When the band of the Si-O stretch of OH bonded to Si and Y (one mode per cell) at the reacting site after the step Y-O-H* + HfCl4 → Y-O-HfCl3* + HCl (earlier: YCp3 binds at O-H and loses Cp as CpH, then H2O replaces the grafted group's Cp with OH, releasing CpH (twice)) on α-cristobalite SiO2(101) with 4.9 single silanols per nm² (1.6 nm² cell) is calculated with rev-vdW-DF2 (remark: not checked against measurements; one OH had gained or lost an atom beforehand, which the equation doesn't show; the product may have lower forms), the infrared intensity (per cell, field normal to the surface) is 20 km/mol.

We ran rev-vdW-DF2 on the band of the skeletal bend at CH bonded to two C and Ru (the lower in wavenumber of 2 such; 3 modes per cell) at the reacting site after the step Ru(EtCp)2 → C14H17Ru* + H* (Ru(EtCp)2 dissociates at a C-H bond of an ethyl's CH3) on pristine Ir(111) slab (1.0 nm² cell) (remark: not checked against measurements; the product may have lower forms) and found that its infrared intensity (per cell, field normal to the surface) is 10 km/mol.

When the band of the Hf-N stretch of NH2 bonded to Hf (one mode per cell) at the reacting site after the step N-Hf(NH2)(NMe2)2* + NH3 → N-Hf(NH2)2(NMe2)* + HNMe2 (earlier: Hf(NMe2)4 binds at N-H and loses NMe2 as HNMe2, then NH3 replaces the grafted group's NMe2 with NH2, releasing HNMe2) on β-Si3N4(0001) with surface densities of 6.0 nm⁻² for NH2 and 6.0 nm⁻² for NH (1.5 nm² cell) is calculated with rev-vdW-DF2 (remark: not checked against measurements; the product may have lower forms; less sure, as it couples to atoms that were held), the infrared intensity (per cell, field normal to the surface) is 1.0 km/mol.

When the band of the bend of SiH bonded to three Si (8 modes per cell) at the reacting site before the step Si-H* + RuCp2 → Si-Ru(C5H5)* + CpH on Si(100)-(2×1) with the dangling bond of each dimer atom saturated by H (1.2 nm² cell) is calculated with DFT (PBEsol) (remark: not checked against measurements), the infrared intensity (per cell, field normal to the surface) is 0.6 km/mol.

When the band of the Si-O stretch of O bonded to two Al and Si (one mode per cell) at the reacting site after the step O-H* + SiPh(OMe)3 → O-SiPh(OMe)2* + MeOH on hydroxyl-terminated α-Al2O3(0001) (15.3 μ-OH/nm²) (1.4 nm² cell) is calculated with DFT (PBEsol) (remark: not checked against measurements; the product may have lower forms; rough, from few k-points), the infrared intensity (per cell, summed over both in-plane directions) is 6.1 km/mol.

When the band of the bend of SiH bonded to four Mo (the lower in wavenumber of 2 such; one mode per cell) at the reacting site after the step SiH2Cl* → SiH2* + Cl* (earlier: SiH2Cl2 dissociates at its bond to Cl) on bare Mo(110) (1.1 nm² cell) is calculated with rev-vdW-DF2 (remark: not checked against measurements; the product may have lower forms), the infrared intensity (per cell, field normal to the surface) is 0.0 km/mol.

When the band of the torsion of OH bonded to Hf (mixed with the Hf-O stretch of OH bonded to Hf; one mode per cell) at the reacting site before the step O-H* + InMe3 → O-InMe2* + CH4 on hydroxyl-terminated monoclinic HfO2(-111) with 2.3 terminal and 2.3 bridged OH per nm² (1.3 nm² cell) is calculated with DFT (PBEsol) (remark: not checked against measurements; rough, from few k-points), the infrared intensity (per cell, summed over both in-plane directions) is 45 km/mol.

We ran DFT (PBEsol) on the band of the Hf-Cl stretch of Cl bonded to Hf (the higher in wavenumber of 2 such; one mode per cell) at the reacting site before the step O-H* + O-HfCl3* → (O)2HfCl2* + HCl (earlier: HfCl4 binds at O-H and loses Cl as HCl) on amorphous InGaZnO4 with 6.9 OH/nm² (1.2 nm² cell) (remark: not checked against measurements; one small patch, and a learned potential made the glass) and found that its infrared intensity (per cell, field normal to the surface) is 31 km/mol.

We ran rev-vdW-DF2 on the band of the C-H stretch of CH3 bonded to N (the highest in wavenumber of 5 such; one mode per cell) at the reacting site after the step Hf(NMe2)4 → Hf(NMe2)3* + NMe2* on pristine Ru(0001) slab (1.0 nm² cell) (remark: not checked against measurements; the product may have lower forms) and found that its infrared intensity (per cell, field normal to the surface) is 1.0 km/mol.